Computed values

Crystal	Symmetry	Functional	Result	lab value
rhombohedral ZnAlAsTe	R3m	HSE06+D3	theoretical smallest direct gap 2.09 eV; theoretical band-gap energy (incl. SOC) 1.81 eV; volumetric mass density 4.98 g/cm3; decomposition energy ΔE<sub>d</sub> (compound minus competing phases) 53 meV/atom	-
pyrochlore La2Hf2O7	Fd-3m	r²SCAN0	static ε<sub>r</sub> 24	La2Hf2O7 (pyrochlore, Fd-3m): static permittivity 22 (298 K, approximate, 25 nm epitaxial film on Si(001), high frequency, C-V accumulation capacitance)
tetragonal ordered AgIn<sub>0.5</sub>Ga<sub>0.5</sub>Te<sub>2</sub>	I-4	Boltzmann equation in r²SCAN+rVV10	off-diagonal fraction κ<sub>OD</sub>/κ<sub>L</sub> at 300 K (BTE, r2SCAN) 5.61 %; ratio of maximum to minimum directional lattice thermal conductivity at 300 K from the Boltzmann transport equation with the r2SCAN functional 1.02; smallest eigenvalue of the κ<sub>L</sub> tensor at 300 K (r2SCAN-BTE) 1.45 W m⁻¹ K⁻¹; ⟨Γ/ω⟩ (phonon BTE, r2SCAN, 300 K) 4.25 %; mean κ<sub>lat</sub> at T = 300 K obtained by solving the phonon Boltzmann equation with r2SCAN force constants 1.46 W m⁻¹ K⁻¹	-
BaAu2SnS4	I222	strained cells' stresses (r²SCAN+rVV10)	longitudinal modulus used as AMSET input 51 GPa	-